Calculated properties

diffusion of the interstitial F along the coincidence interface of tetragonal MoSi2(110) with β-Si3N4(0001), matched at 3:1 surface cells, rotated by 29.9°, Si3N4 strained by 3.1% and 2.8% | r²SCAN (remark: this method missed its lab check; an idealized interface; some host atoms leave their sites in the lowest form) | E_segr vs the same defect in bulk MoSi2 (<0 = bound): -5.03 eV
an extra B atom in amorphous TaN, mean over cells, no tunneling | PBEsol + harmonic transition-state theory on rescaled r2SCAN geometries and vibrations (remark: not checked against measurements; the glass itself settled at a site, which makes this unsure; a most stable site has a host atom moved to another place, and a lower one may have been missed; for H in metallic glasses such barriers are mostly above the measured ones; a learned potential made the glass; may be off by several orders of magnitude) | lg(D/(m²·s⁻¹)) at 25 °C: -59.4 | lg(D/(m²·s⁻¹)) at 100 °C: -48.8 | lg(D/(m²·s⁻¹)) at 400 °C: -30.0
bare (001) surface of C54-TiSi2, N atom (bonded to 2 C and Ta; N-C 1.45 Å, N-Ta 1.98 Å) of intact adsorbed Ta(NMe2)5, θ = 0.64 nm⁻² | r2SCAN ΔSCF on r2SCAN+rVV10 geometries (remark: its lab check passed, but had no case like this; the thin slab distorts; the surface is metastable, as it has a lower form; at best metastable, as a reacted form is lower; the hole is probably overscreened in this small cell; a charge-transfer final state, so the main line may lie higher) | EB(N 1s) (EF = 0, calibrated to one experimental line): 399.44 eV
vitreous Sc2O3, one triplet O2 molecule, guest stationary in the most stable position of one cell, its centre 1.01 Å from the nearest atom of the empty glass, nearest guest–host pair O–Sc at 2.21 Å | r2SCAN+rVV10 (remark: a learned potential made the glass; bonds of the glass change; the search can miss sites where the gas takes an electron or reacts; the gas is partly an ion, which semilocal DFT favours; some of the gas's spin passes to the glass) | net Bader charge on the molecule: -0.96 e | on-molecule spin as a fraction of the free-molecule spin (S/S_free): 0.41 | bond distance within the molecule: 1.351 Å | maximum displacement magnitude among the glass matrix atoms: 1.58 Å | strain energy of the glass network: 2.93 eV
Si at an Ta site in a-Ni50Ta50, site-averaged | PBEsol on r2SCAN geometries (remark: not checked against measurements; a learned potential made the glass; only 2 sites gave a value; sites were chosen for an easy hop of the host's atom) | activation barrier for a jump into an adjacent vacant Ta site: 0.50 eV
Nb4N3 (I4/mmm, No. 139), vacancy-assisted gold migration, Nb-site species + V_Nb pair, chemical-potential range cut off by elemental precipitation or spontaneous vacancies, stability against other compounds not imposed | RPBE on r2SCAN geometries (remark: the same calculation in r2SCAN missed its lab check; diffusion in real samples may be far faster) | diffusion activation energy at the equilibrium vacancy concentration under Nb-rich conditions: 4.32 eV | diffusion activation energy at the equilibrium vacancy concentration under N-rich conditions: 2.95 eV
cubic strontium titanate, Pd_i | r²SCAN | Q_Bader(Pd), q = +2: 0.76 e | Q_Bader(Pd), q = 0: 0.11 e
ZnTe (F-43m), Mo on Zn's site, in the growth that favours it most, with chemical potentials relative to the elements of 0 eV for Mo and -0.56 eV for Zn | r2SCAN+rVV10 with HSE06 band edges (remark: not checked against measurements) | E_f(q = +2, EF = E_VBM): 1.37 eV | E_f(q = +1, EF = E_VBM): 1.77 eV | E_f(q = -1, EF = E_VBM): 4.66 eV | E_f(q = -2, EF = E_VBM): 6.95 eV